First-principles data

We ran the learned potential PET-OMATPES (at r2SCAN's structures) on cubic Ba2ZrSnO6 [Fm-3m] and found that its formation energy predicted by a machine-learning potential is -3.129 eV atom⁻¹, its energy in excess of the mixture or the other attempt from a machine-learned interatomic potential is -11 meV per atom and its pressure predicted by a machine-learning interatomic potential for the DFT-relaxed cell is -0.1 GPa.